Computed values

surface reaction SiHF$_{3}$_ads → SiHF$_{2}$_ads + F_ads on NiSi(111), Ni/Si termination
functional: rev-vdW-DF2
remark: not checked against measurements
surface reaction energy ΔE, each adsorbate in its own cell: -0.89 eV

amorphous InGaZnO4, Ga atom (with a share of the trapped electrons; neighbours O at 1.93, 1.94 and 2.00 Å; nearest metal In at 2.63 Å; 1.86 Å from the defect) at an O vacancy (charge 0; the missing O was bonded to 1 In and 2 Ga; nearest metals Ga at 1.9 Å, In at 2.2 Å, Ga at 3.0 Å, In at 3.0 Å and Zn at 3.5 Å)
functional: LAK ΔSCF on r²SCAN geometries
remark: not checked against measurements; a learned potential made the glass; includes a lasting rearrangement of the glass
Ga 2p core-level binding energy shift relative to the Ga average in the defect-free film: -0.17 eV

an isolated pair of neutral Ar and Tc atoms, lowest electronic state found, head-on collision, by centre-of-mass energy
functional: scalar-relativistic r²SCAN
remark: not checked against measurements; r2SCAN's free Tc atom has a configuration that isn't the lowest in CCSD(T)
apsis of the collision at 1 eV: 2.263 Å
apsis of the collision at 3 eV: 1.963 Å
apsis of the collision at 10 eV: 1.617 Å
apsis of the collision at 30 eV: 1.335 Å
apsis of the collision at 100 eV: 1.038 Å
apsis of the collision at 300 eV: 0.804 Å

4H-carborundum, bismuth–vacancy complex (Bi$_{Si}$–V$_{Si}$), in the lowest-energy configuration along its migration path
functional: r2SCAN
remark: a rival form or path lies close; not checked against measurements
relaxation volume (charge state +1, electron reservoir at the VBM): 2.0 Å3
Ω$_{rel}$ for q = +1 with E$_{F}$ at the conduction-band minimum: 2.4 Å3

the gas-phase ion-pair formation e⁻ + GaCl2(NH3) → GaCl2⁻ + NH3⁺ + e⁻
functional: PBE0-D3(BJ)//ωB97X-D3(BJ)
remark: not checked against measurements
thermochemical reaction threshold ΔE(0 K): 7.97 eV

reaction TiHCpCl2* + H* → TiCpCl2* + H2* on Al-terminated Al3Ti(110)
functional: harmonic transition-state theory on optB88-vdW//rev-vdW-DF2
remark: the same calculation in rev-vdW-DF2 missed its lab check on barriers; no saddle, and the path may rise further
log10 of the forward reaction rate per site in s⁻¹ at unit coverages and 200 °C: 4.0
log10 of the forward reaction rate per site in s⁻¹ at unit coverages and 300 °C: 5.5
log10 of the forward reaction rate per site in s⁻¹ at unit coverages and 400 °C: 6.6
log10 of the reverse rate coefficient in s⁻¹ per surface site at 300 °C, for unit coverages of the reacting species: 4.7

surface reaction CH$_{3}$CHCH$_{2}$_ads → CH$_{2}$CHCH$_{2}$_ads + H_ads on CoSi(100), Co/Si termination
functional: optB88-vdW//rev-vdW-DF2
remark: the same calculation in rev-vdW-DF2 missed its lab check
activation energy (E$_{a}$) relative to the adsorbed reactant state: 0.70 eV
TS energy vs. gas-phase reactant: -0.59 eV

Cl-passivated Si(001)-(2×1) with rebonded SB step edges, reaction H2(g) + Cl* → H* + HCl(g) (exchange with a surface group; the two bonds swap partners) at a surface Si atom that is rebonded to a step, in-plane supercell area 4.73 nm²
functional: ωB97M-V//r²SCAN+rVV10 with a CCSD(T) cluster correction
remark: not checked against measurements; includes a rearrangement after desorption
overall energy barrier including desorption (largest rise from any state to a later one): 2.19 eV

SiGe (F-43m) with B on 0.926% of the Si sites (2.2×10²⁰ cm⁻³), ordered alloy, periodic array of neutral dopants, at the undoped r2SCAN lattice, no spin-orbit coupling
functional: TASK on r²SCAN geometries
remark: not checked against measurements
hole Fermi energy E$_{v}$ − E$_{F}$ of the undoped host at equal hole density in the rigid-band approximation: 0.153 eV
rigid-band DOS at E$_{F}$ of the host at the same p-type carrier concentration: 2.2e+21 per eV per cm³

SiIOC(CH3)(CHC(CH3)(O)) adsorbed on Si-terminated NiSi2(111)
functional: rev-vdW-DF2
intramolecular O–Si bond length of the adsorbed species: 1.65 Å
intramolecular Si–I bond length of the adsorbed species: 2.51 Å

gaseous c-Si5H10⁺, doublet, cation of: cyclopentasilane
functional: ωB97X-D3(BJ)
least positive Hirshfeld partial charge among the SiH$_{2}$ groups: 0.14 e
most positive stockholder (Hirshfeld) charge on a single SiH$_{2}$ moiety: 0.29 e
minimum Hirshfeld spin population on a single SiH$_{2}$ group: 0.03
highest Hirshfeld spin population on one SiH$_{2}$ group: 0.42

sigma-5 (210)[001] symmetric tilt grain boundary in fcc Rh with Cl impurity, A = 0.81 nm² per solute
functional: PBEsol
remark: the same calculation in r2SCAN missed its lab check
E$_{seg}$ at the most favorable segregation site, relative to a substitutional site in bulk Rh (negative if bound): -1.59 eV

reaction IrCp(CO)* → Ir(Cp)* + CO* on Ir(211)
functional: harmonic transition-state theory on rev-vdW-DF2
remark: this method missed its lab check on barriers
log10 k$_{fwd}$ (s⁻¹) at 200 °C: 7.0
log10 k$_{fwd}$ (s⁻¹) at 300 °C: 8.1
log10 k$_{fwd}$ (s⁻¹) at 400 °C: 8.8
log10 of the reverse rate coefficient in s⁻¹ per surface site at 300 °C, for unit coverages of the reacting species: 3.5

surface reaction SiF$_{2}$I(a) → SiF$_{2}$(a) + I(a) on the Si termination of hexagonal MoSi$_{2}$(10$\bar{1}$1)
functional: rev-vdW-DF2
remark: not checked against measurements; the surface itself rearranges
surface reaction energy ΔE, each adsorbate in its own cell: -0.60 eV

perovskite CaGeO3, stress-free, space group Pnma, pseudocubic axes a ≤ b ≤ c, single domain at 0 K and fixed strain
functional: PBEsol
remark: not checked against measurements
dielectric constant along a between fields of ±1 MV/cm: 20.0
induced polarization along the a axis at E = 1 MV/cm: 1.68 μC/cm2
energy-storage density W at E = 1 MV/cm (E ∥ a): 0.84 J/cm³

In-Ga-Zn oxide (amorphous, 1:1:2 metal atomic ratio), O atom (bonded to 1 Ga and 2 Zn at 1.81 to 1.93 Å), defect-free quenched configuration #6
functional: r²SCAN with semicore states
remark: such values missed their lab check; a learned potential made the glass
C_Q (e²qQ/h) of ¹⁷O: 4.35 MHz